| formula | case | functional | remark | result |
|---|---|---|---|---|
| Si(100)-2×1 with the dangling bond of every dimer atom saturated by one F | etch step F2(g) → F (on a further Si) + F (on a further Si and its neighbour Si), with the surface's Si-Si parted (the first reaction of F2 near the C-Si dimer bond of (*Si)2(*SiF)CF; C in place of the reacting Si atom), 1.18 nm² surface cell | r²SCAN+rVV10 | - | change in outward dipole moment per cell from the initial surface to the transition state -0.02 e Å; Hirshfeld charge on the reacting Si atom at the transition state 0.25 e; dipole change Δμ per cell along the outward surface normal (adsorbed-product state minus starting surface) -0.04 e Å |
| amorphous SiO2 with a surface OH density of 4.1 nm⁻² | etch step (*O)SiF3 + HCl(g) + NH3(g) → *OH + NH3(g) + SiClF3(g) (HCl breaking the last Si-O back bond, with NH3 as the proton's relay; once the site has reacted with 2 HF), initial coordination shell of the reacting Si: 3 F at 1.56, 1.57 and 1.57 Å plus 1 O at 1.60 Å, scissile bond 1.60 Å, supercell area 1.45 nm² | r²SCAN+rVV10 | one patch of a glass that a learned potential made; one site of one small amorphous model; the surface is metastable, as it has a lower form | outward dipole difference per cell, μ_final − μ_initial, between the surfaces after and before the step, with any gaseous product desorbed 0.17 e Å |